At the GAM level, a HfTiNi₂Si₂(112̄0) slab [#160] (film 7.9 angstroms in thickness) shows a surface energy of 2.3 J/m2.
According to DFT-HSE06, As_Hg in Cd₂HgSe₃ [#44] (substitution level 1/5) has a theoretical widest gap near the Fermi level of 1.166 eV and a theoretical gap between filled and empty levels of 0.000 eV.
At the DFT-PBEsol level, Bi_Ge (site 2 of 9) in ordered Sn₀.₁₂₅Ge₀.₅₆₂₅Si₀.₃₁₂₅ [#8] (substitution level 1/27) shows a density of states within about 0.4 eV of the Fermi level of 0.177 states/eV per atom.
According to DFT-HSE06, SnSi₅ [#156] has a density of states within about 0.4 eV of the Fermi level of 0.052 states/eV per atom.